Simulation summary

Task: estimate the r²SCAN result for ErV<sub>2</sub>Al<sub>20</sub> (Fd-3m, cubic).
Answer: interband ε2 (3 eV) 21 and interband ε2 (5 eV) 7.6

Task: estimate the r²SCAN result for MnPt<sub>6</sub>Sn (P4/mmm, tetragonal).
Answer: interband ε2 (0.5 eV) 41, interband ε2 (0.75 eV) 33, interband ε2 (1 eV) 28, interband ε2 (1.25 eV) 31, interband ε2 (1.5 eV) 35 and interband ε2 (2 eV) 31

Task: estimate the r²SCAN result for Mg<sub>3</sub>AgAu (C2/m, monoclinic).
Answer: interband ε2 (3 eV) 5.2 and interband ε2 (5 eV) 2.1

Q: What does r²SCAN give for ZrCu<sub>6</sub>Al<sub>6</sub> (Immm, orthorhombic)?
A: The interband ε2 (3 eV) is 17 and the interband ε2 (5 eV) is 8.4.

Q: What does r²SCAN give for ErPdSn (Pnma, orthorhombic)?
A: The interband ε2 (3 eV) is 9.8 and the interband ε2 (5 eV) is 8.8.

Task: estimate the r2SCAN+rVV10 result for NdAuSb<sub>2</sub> (P4/nmm, tetragonal).
Answer: interband ε2 (0.5 eV) 21, interband ε2 (0.75 eV) 24, interband ε2 (1 eV) 19, interband ε2 (1.25 eV) 20, interband ε2 (1.5 eV) 20 and interband ε2 (2 eV) 23

Task: estimate the r²SCAN result for SrW6S8 (R-3).
Answer: interband ε2 (3 eV) 11 and interband ε2 (5 eV) 9.5

Q: What does r²SCAN give for Mg<sub>2</sub>Pd<sub>9</sub>As (P4/mmm, tetragonal)?
A: The interband ε2 (3 eV) is 12 and the interband ε2 (5 eV) is 5.5.

Task: estimate the r²SCAN result for Ti<sub>3</sub>Ni<sub>4</sub>Ga (P4/mmm, tetragonal).
Answer: interband ε2 (3 eV) 18 and interband ε2 (5 eV) 8.4

Task: estimate the r²SCAN result for Y<sub>3</sub>Au<sub>2</sub>Al<sub>7</sub> (R-3m, rhombohedral).
Answer: interband ε2 (0.5 eV) 46, interband ε2 (0.75 eV) 24, interband ε2 (1 eV) 26, interband ε2 (1.25 eV) 31, interband ε2 (1.5 eV) 38 and interband ε2 (2 eV) 27

Q: What does r²SCAN give for MgCu<sub>4</sub>Al<sub>8</sub> (I4/mmm, tetragonal)?
A: The interband ε2 (3 eV) is 13 and the interband ε2 (5 eV) is 5.0.

Task: estimate the r²SCAN result for Ca2Ni3Si2 (C2/m).
Answer: interband ε2 (0.5 eV) 62, interband ε2 (0.75 eV) 30, interband ε2 (1 eV) 17, interband ε2 (1.25 eV) 17, interband ε2 (1.5 eV) 16 and interband ε2 (2 eV) 14